- Sc3Rh2In3(10-10) slab in P-62m, film thickness 12.8 Å: HSE06 hybrid DFT (remark: doubtful) DOS within ~0.2 eV of EF 0.484 states/eV per atom
- AuCuSi(110) slab in F-43m, film thickness 10.1 Å: r²SCAN+rVV10+SOC (remark: doubtful) DOS within ~0.2 eV of EF 0.378 states/eV per atom
- CmAs(001) slab in Fm-3m, film thickness 11.6 Å: HISS DOS within ~0.2 eV of EF 0.055 states/eV per atom, spin polarisation in the vicinity of the Fermi level 94.21 %, maximum site-projected spin moment 6.838 μB
- Ta3MoSi2 in Fmm2: rev-vdW-DF2 DOS within ~0.2 eV of EF 0.790 states/eV per atom
- NbRu5Si4 in P4/mmm: optB88-vdW (remark: doubtful) DOS within ~0.2 eV of EF 0.358 states/eV per atom
- TiRhPtZn(100) slab in I-4m2, film thickness 10.0 Å: r2SCAN meta-GGA DOS within ~0.2 eV of EF 0.725 states/eV per atom
- Y5Te in P4/mmm, (110) surface, 8.0 Å film: DFT-LDA DOS within ~0.2 eV of EF 1.521 states/eV per atom
- RhNiCu2 in R-3m: r2SCAN meta-GGA DOS within ~0.2 eV of EF 0.924 states/eV per atom, Fermi-surface average of vF 3.594 10⁵ m/s, spin polarisation in the vicinity of the Fermi level -52.29 %, maximum site-projected spin moment 0.561 μB
- Ni5AlSe2 in I4/mmm: DFT-LDA DOS within ~0.2 eV of EF 0.537 states/eV per atom
- V2W5, thin (001)-oriented layer, parent-cubic {310} orientation, with a thickness of about 14 Å: WC DOS within ~0.2 eV of EF 0.652 states/eV per atom
- Pd4AgSn in C2/m: MS-PBEl DOS within ~0.2 eV of EF 0.420 states/eV per atom
- Y3PdAg2(11-20) slab in P-3m1, film thickness 5.0 Å: r²SCAN+SOC (remark: doubtful) DOS within ~0.2 eV of EF 0.980 states/eV per atom
- La5RuSe4 in I4/m: vdW-DF-cx DOS within ~0.2 eV of EF 0.882 states/eV per atom
- Ca6Mg2N in Fm-3m, (111) surface, 11.8 Å film: HSE06 hybrid DFT DOS within ~0.2 eV of EF 0.743 states/eV per atom
- Ta3Nb8(001) slab in C2/m, film thickness 18.6 Å: DFT (PBEsol) DOS within ~0.2 eV of EF 1.343 states/eV per atom
- Au3Cu2Ge(110) slab in P4/mmm, film thickness 8.8 Å: HSE06 hybrid DFT (remark: doubtful) DOS within ~0.2 eV of EF 0.239 states/eV per atom
- Y3Pd2Zn in P-3m1, (10-10) surface, 4.3 Å film: DFT (PBEsol) DOS within ~0.2 eV of EF 0.860 states/eV per atom
- IrO3(11-20) slab in R-3c, film thickness 12.0 Å: HSE06 hybrid DFT DOS within ~0.2 eV of EF 0.334 states/eV per atom
- MgZrNi2(110) slab in Fm-3m, film thickness 4.4 Å: HSE06 hybrid DFT DOS within ~0.2 eV of EF 0.498 states/eV per atom
- Ti2CAs in R-3m: DFT (PBEsol) DOS within ~0.2 eV of EF 0.773 states/eV per atom, Fermi-surface average of vF 2.981 10⁵ m/s, Voigt–Reuss–Hill shear modulus 44.72 GPa, isotropic Young's modulus in the Voigt–Reuss–Hill (VRH) scheme 123.5 GPa, elastic tensor component C11 219.1 GPa, elastic tensor component C12 176.0 GPa
- Y3IrAg2 in P-3m1: vdW-DF-C09 DOS within ~0.2 eV of EF 0.683 states/eV per atom
- Ti2Fe(110) slab in I4/mmm, film thickness 12.5 Å: HSE06 hybrid DFT DOS within ~0.2 eV of EF 0.531 states/eV per atom
- Rh5Ni4 in I4/mmm: r²SCAN+rVV10 DOS within ~0.2 eV of EF 1.066 states/eV per atom, spin polarisation in the vicinity of the Fermi level -10.77 %, maximum site-projected spin moment 0.930 μB
- Co3Ni in P6_3/mmc: vdW-DF-cx DOS within ~0.2 eV of EF 0.690 states/eV per atom, spin polarisation in the vicinity of the Fermi level -54.46 %, maximum site-projected spin moment 1.602 μB